First-principles data

Ge2Mo3Zr [I4mm] by GGA-PBEsol (remark: without LO-TO splitting) -> highest zone-center phonon frequency 277 cm⁻¹
WMoSi4 [P4/nmm] by GGA-PBEsol (remark: without LO-TO splitting) -> highest zone-center phonon frequency 440 cm⁻¹
BeCd4S5 [I-4m2] by PET-OMAD-S (machine-learned potential) (remark: without LO-TO splitting) -> highest zone-center phonon frequency 505 cm⁻¹
half-Heusler AsCoTi by PET-OMAD-S (machine-learned potential) (remark: without LO-TO splitting) -> highest zone-center phonon frequency 280 cm⁻¹
HfN6Nb5 [P-6m2] by GGA-PBEsol (remark: without LO-TO splitting) -> highest zone-center phonon frequency 660 cm⁻¹
Ni5PTe2 [I4/mmm] by r²SCAN+rVV10 (remark: without LO-TO splitting) -> highest zone-center phonon frequency 322 cm⁻¹
VPt [P4/mmm], +2% biaxial strain in the (001) plane by HSE12s+SOC (remark: without LO-TO splitting) -> highest zone-center phonon frequency 245 cm⁻¹
K2Li2O4Pt [C2/m], uniaxial [001] strain of +1% by GGA-PBEsol (remark: without LO-TO splitting) -> highest zone-center phonon frequency 698 cm⁻¹
OTeZr [P4/nmm] by r²SCAN (remark: without LO-TO splitting) -> highest zone-center phonon frequency 546 cm⁻¹
CaCu4P2 [R-3m], +1% biaxial strain in the (0001) plane by PET-OMAD-S (machine-learned potential) (remark: without LO-TO splitting) -> highest zone-center phonon frequency 297 cm⁻¹
Cu2ZnHfS4 [I-42m] by SevenNet-0 (machine-learned potential) (remark: without LO-TO splitting) -> highest zone-center phonon frequency 365 cm⁻¹
BaHfLi2O4 [I-42m] by MACE-MPA-0 (machine-learned potential) (remark: without LO-TO splitting) -> highest zone-center phonon frequency 666 cm⁻¹
copper(I) phosphide (Cu3P) [P6322] by MACE-MPA-0 (machine-learned potential) (remark: without LO-TO splitting) -> highest zone-center phonon frequency 330 cm⁻¹
Ag2Ti [P4/nmm] by HSE (remark: without LO-TO splitting) -> highest zone-center phonon frequency 313 cm⁻¹
AuHfScZn [P4mm] by GGA-PBEsol (remark: without LO-TO splitting) -> highest zone-center phonon frequency 224 cm⁻¹
Br6In2LaRb [R3] by GGA-PBEsol (remark: without LO-TO splitting) -> highest zone-center phonon frequency 153 cm⁻¹